Calculated properties

Formula, Space group, Case, Method, Result
Lu5Se6S2, P4332, -, r2SCAN, shear modulus μ 24 GPa; Young's modulus E 61 GPa
Pt4SnSi3, P21, -, r2SCAN, incompressibility 145 GPa
monoclinic C₃₁P₂S₁₅F₉₆, Pm, -, r²SCAN+rVV10, formation enthalpy -1.19 eV/atom
(112̄0)-oriented rhombohedral TlMoP₃O₁₂ surface, R3̄, -, r2SCAN, specific surface energy 0.80 J m⁻²
monoclinic TiHfGa₄Ba₈Te₂O₂₄, C2/m, -, r2SCAN, mass density 7.00 g/cc; energy above the convex hull of competing phases 28 meV atom⁻¹; atomisation energy per atom 5.41 eV/atom
triclinic Sc₇PtPdBi₇Sr₁₆O₄₈, P1, -, r²SCANh, formation enthalpy -2.54 eV/atom
trigonal intermetallic MgHf₂, P3̄m1, -, r2SCAN, mass density 9.35 g/cc; atomisation energy per atom 4.78 eV/atom; D(EF) 0.654 per eV per atom
(0001)-oriented trigonal Hf₇C₅Bi₄ surface, P3̄m1, slab: large, RPBE, ΔE_O (RPBE) 2.64 eV